Calculated properties

amorphous In-Zn oxide (In:Zn = 1:5), O atom (neighbours Zn at 1.90 Å (which has 3 O), Zn at 1.94 Å (4 O), Zn at 2.00 Å (4 O), In at 2.26 Å (5 O); 2.7 Å from the defect) at an O vacancy holding two H (charge +1; as two H on metals; the missing O was bonded to 4 Zn; nearest metals Zn at 1.8 Å, Zn at 1.9 Å, Zn at 2.3 Å, Zn at 2.4 Å and Zn at 3.1 Å) by LAK on r2SCAN geometries (remark: a learned potential made the glass; the structure isn't a minimum in HSE06; this form is never the stable one in HSE06) → integrated s spin density within the atom's PAW sphere 0.002 electrons, p component of the local spin magnetization in the PAW sphere 0.065 electrons
amorphous Ga-Zn-O with Ga:Zn = 1:2, Zn atom (neighbours O at 1.92, 1.97, 1.99 and 2.14 Å; nearest metal Ga at 3.00 Å; 4.4 Å from the defect) at an O vacancy (charge +1; the missing O was bonded to 4 Zn; nearest metals Zn at 1.7 Å, Zn at 1.7 Å, Zn at 2.2 Å, Zn at 3.2 Å and Zn at 3.3 Å) by HSE06 on r2SCAN geometries (remark: a learned potential made the glass; the structure isn't a minimum in HSE06; this form is never the stable one in HSE06) → integrated s spin density within the atom's PAW sphere 0.002 electrons, p component of the local spin magnetization in the PAW sphere 0.003 electrons, d-projected spin population within the atomic PAW sphere 0.002 electrons
non-crystalline In–Ga–Zn oxide with [In]:[Ga]:[Zn] = 2:1:2, In atom (neighbours O at 2.13, 2.13, 2.16, 2.21, 2.21 and 2.42 Å; nearest metal In at 3.16 Å; 4.59 Å from the defect) at an O vacancy (charge +1; the missing O was bonded to 1 In, 1 Ga and 1 Zn; nearest metals Zn at 1.8 Å, In at 1.9 Å, Ga at 2.4 Å, Zn at 3.0 Å and In at 3.3 Å) by HSE06 on r2SCAN geometries (remark: a learned potential made the glass; this form is never the stable one in HSE06) → integrated s spin density within the atom's PAW sphere 0.003 electrons, p component of the local spin magnetization in the PAW sphere 0.001 electrons, d-projected spin population within the atomic PAW sphere 0.001 electrons
a-InGaZnO4 (cooling rate 270 K/ps), O atom (neighbours Ga at 1.87 Å (which has 4 O), Zn at 1.95 Å (4 O), Zn at 1.95 Å (3 O), Zn at 2.22 Å (5 O); 3.2 Å from the defect) at an O vacancy (charge +1; the missing O was bonded to 1 In and 2 Zn; nearest metals Zn at 1.9 Å, Zn at 2.0 Å, In at 2.7 Å, Ga at 3.6 Å and Zn at 3.6 Å) by HSE06 on r2SCAN geometries (remark: a learned potential made the glass; this form is never the stable one in HSE06) → integrated s spin density within the atom's PAW sphere 0.004 electrons, p component of the local spin magnetization in the PAW sphere 0.022 electrons
amorphous In-Zn oxide (In:Zn = 1:3), O atom (neighbours Zn at 2.06 Å (which has 4 O), In at 2.11 Å (5 O), In at 2.25 Å (6 O), In at 2.33 Å (6 O), Zn at 2.50 Å (5 O); H at 2.30 Å; 2.3 Å from the defect) at interstitial H (charge 0; as H on metal; nearest metals Zn at 1.7 Å, Zn at 1.8 Å, Zn at 2.8 Å, Zn at 2.9 Å and In at 2.9 Å) by r2SCAN meta-GGA (remark: a learned potential made the glass; the structure isn't a minimum in HSE06; this form is never the stable one in HSE06) → integrated s spin density within the atom's PAW sphere 0.005 electrons, p component of the local spin magnetization in the PAW sphere 0.090 electrons
amorphous In-Ga-Zn oxide (In:Ga:Zn = 1:3:2), Zn atom (neighbours O at 1.89, 1.90, 1.97 and 2.08 Å; nearest metal Ga at 2.80 Å; 2.67 Å from the defect) at interstitial H (charge 0; as H on metal; nearest metals Zn at 1.9 Å, Zn at 2.5 Å, Ga at 2.5 Å, Zn at 2.7 Å and Ga at 3.0 Å) by HSE06 on r2SCAN geometries (remark: a learned potential made the glass; the structure isn't a minimum in HSE06; this form is never the stable one in HSE06) → integrated s spin density within the atom's PAW sphere -0.002 electrons, p component of the local spin magnetization in the PAW sphere -0.001 electrons, d-projected spin population within the atomic PAW sphere 0.003 electrons
non-crystalline In–Ga–Zn oxide with [In]:[Ga]:[Zn] = 2:1:3, In atom (neighbours O at 2.03, 2.17, 2.20 and 2.27 Å; nearest metal Zn at 2.78 Å; 1.98 Å from the defect) with the most spin in its sphere at an O vacancy (charge +1; the missing O was bonded to 1 In and 2 Zn; nearest metals Zn at 1.6 Å, In at 2.0 Å, Zn at 2.5 Å, Zn at 3.3 Å and Zn at 3.4 Å) by HSE06 on r2SCAN geometries (remark: a learned potential made the glass; the structure isn't a minimum in HSE06; it may ionize in a larger cell; this form is never the stable one in HSE06) → integrated s spin density within the atom's PAW sphere 0.089 electrons, p component of the local spin magnetization in the PAW sphere 0.054 electrons, d-projected spin population within the atomic PAW sphere 0.017 electrons
amorphous Ga-Zn oxide (Ga:Zn = 2:1), H atom (neighbours Ga at 1.63 Å (which has 4 O), Zn at 1.66 Å (3 O); nearest O at 2.55 and 2.62 Å) at an O vacancy holding one H (charge 0; as H on metal; the missing O was bonded to 2 Ga and 1 Zn; nearest metals Zn at 1.8 Å, Ga at 1.8 Å, Ga at 2.4 Å, Ga at 3.0 Å and Ga at 3.3 Å) by LAK on r2SCAN geometries (remark: a learned potential made the glass; this form is never the stable one in HSE06) → integrated s spin density within the atom's PAW sphere 0.001 electrons
amorphous In-Ga-Zn oxide (In:Ga:Zn = 4:2:3), In atom (neighbours O at 2.15, 2.15, 2.19, 2.23, 2.25 and 2.27 Å; nearest metal Zn at 3.03 Å; 4.32 Å from the defect) at an O vacancy (charge +1; the missing O was bonded to 1 In, 1 Ga and 1 Zn; nearest metals In at 1.5 Å, Zn at 2.1 Å, Zn at 2.8 Å, Ga at 3.2 Å and Ga at 3.4 Å) by LAK on r2SCAN geometries (remark: a learned potential made the glass; this form is never the stable one in HSE06) → integrated s spin density within the atom's PAW sphere 0.002 electrons, p component of the local spin magnetization in the PAW sphere -0.001 electrons, d-projected spin population within the atomic PAW sphere 0.001 electrons
non-crystalline In–Ga–Zn oxide with [In]:[Ga]:[Zn] = 3:1:1, O atom (neighbours In at 2.06 Å (which has 5 O), In at 2.11 Å (4 O), In at 2.13 Å (5 O); 3.67 Å from the defect) at an O vacancy (charge +1; the missing O was bonded to 3 In; nearest metals In at 1.9 Å, In at 2.1 Å, In at 2.7 Å, Zn at 3.2 Å and In at 3.6 Å) by LAK on r2SCAN geometries (remark: a learned potential made the glass; this form is never the stable one in HSE06) → integrated s spin density within the atom's PAW sphere 0.003 electrons, p component of the local spin magnetization in the PAW sphere 0.048 electrons
non-crystalline In–Ga–Zn oxide with [In]:[Ga]:[Zn] = 1:2:1, In atom (neighbours O at 2.09, 2.11, 2.15, 2.17 and 2.34 Å; nearest metal Ga at 3.04 Å; 4.83 Å from the defect) at an O vacancy holding two H (charge +1; as H2; the missing O was bonded to 1 In, 1 Ga and 1 Zn; nearest metals Ga at 2.0 Å, Zn at 2.0 Å, In at 2.9 Å, Ga at 3.1 Å and Ga at 3.2 Å) by LAK on r2SCAN geometries (remark: a learned potential made the glass; this form is never the stable one in HSE06) → integrated s spin density within the atom's PAW sphere 0.003 electrons, p component of the local spin magnetization in the PAW sphere 0.000 electrons, d-projected spin population within the atomic PAW sphere 0.000 electrons
amorphous In-Zn oxide (In:Zn = 1:2), In atom (neighbours O at 2.07, 2.12, 2.14, 2.19 and 2.24 Å; nearest metal Zn at 3.04 Å; 3.31 Å from the defect) at interstitial H (charge 0; as H on metal; nearest metals Zn at 1.7 Å, Zn at 1.8 Å, Zn at 2.5 Å, Zn at 3.1 Å and In at 3.3 Å) by r2SCAN meta-GGA (remark: a learned potential made the glass; the structure isn't a minimum in HSE06; this form is never the stable one in HSE06) → integrated s spin density within the atom's PAW sphere -0.002 electrons, p component of the local spin magnetization in the PAW sphere -0.002 electrons, d-projected spin population within the atomic PAW sphere 0.000 electrons